DFT results

Compound	Case	Method	Remark	Result
O-precovered Ru(0001) (0.25 ML, hcp sites, 2×2)	O atom (bonded to C) of intact adsorbed CO2, coverage 0.99 × 10¹⁴ cm⁻²	RPBE ΔSCF on r2SCAN+rVV10 geometries	-	O 1s XPS peak position on a Fermi-referenced binding-energy scale calibrated with one measured line 533.98 eV
hydrogen-passivated Si(100)-2×1 surface with a single H on every dimer atom	O atom (in ClMoO2; bonded to Mo; one of 2 alike) of the adsorbed product of the step Si-H* + MoO2Cl2 → Si-MoO2Cl* + HCl, coverage 0.85 × 10¹⁴ cm⁻²	HSE06 ΔSCF on r2SCAN+rVV10 geometries	its lab check passed, but had no case like this; the product may have lower forms; less sure, as electrons probably drifted into a level that the hole pulls down	E_B(O 1s) (adsorbate-free surface E_vac = 0, calibrated to one experimental line) 535.22 eV
bare α-Al2O3(0001)	O atom (in C3H5O2; bonded to C, and to Al of the surface) of reacted EtCOOH (split into C3H5O2 (on Al) and H (on O)), coverage 0.73 per nm²	PBEsol ΔSCF on r2SCAN+rVV10 geometries	other products may be lower	E_B(O 1s) (adsorbate-free surface E_vac = 0, calibrated to one experimental line) 537.53 eV; XPS chemical shift of O 1s from the substrate component 2.07 eV
hydroxyl-terminated wurtzite ZnO(0001) with bridging OH at a surface density of 5.6 nm⁻²	surface O atom (bonded to H and Zn; accepting an H bond from O; 0.2 Å above the adsorbate-free surface's top heavy atom) beside the adsorbed product of the step O-H* + ZrCl4 → O-ZrCl3* + HCl, coverage 0.92 × 10¹⁴ cm⁻²	PBEsol ΔSCF on r2SCAN+rVV10 geometries	its lab check passed, but had no case like this; the slab has an unscreened polarization field; the slab's own field lowers the top's lines by roughly 0.2 eV against the substrate's; the product may have lower forms	E_B(O 1s) (adsorbate-free surface E_vac = 0, calibrated to one experimental line) 534.22 eV; XPS chemical shift of O 1s from the substrate component 0.70 eV